Calculated properties

a (001)-oriented Ba3Er2O5Cl2 surface in I4/mmm, #139 (terminated by Cl over Ba) was studied in r²SCAN, where its surface energy equals 0.17 J/m².
a (011)-oriented ordered NiGe0.5Si0.5 surface in Pmc2_1, #26 (terminated by Ge over Ge and 2 Ni and, on the other side, terminated by Si over Si and 2 Ni) was studied in r²SCAN, where its mean surface energy equals 1.70 J/m² and its mean tensile surface stress averaged over directions equals 3.0 N/m.
Substitutional Cl on the O site (Cl_O) in Cs3IO5 in Cmcm, #63 (site 8g at 0.19 0.75 0.25, in equilibrium with the phases into which the crystal would decompose) was studied in r²SCAN with HSE06 band edges, where its formation energy with Fermi level at valence band top (charge +1) equals 0.87 eV, its formation energy with Fermi level at valence band top (charge 0) equals 2.35 eV and its formation energy with Fermi level at valence band top (charge -1) equals 4.79 eV.
Within r²SCAN with HSE06 band edges, interstitial H in Hf2N2S in Immm (in the growth that favours it most) is found to have a formation energy with Fermi level at valence band top (charge +1) of -0.38 eV and a formation energy with Fermi level at valence band top (charge -1) of 3.67 eV.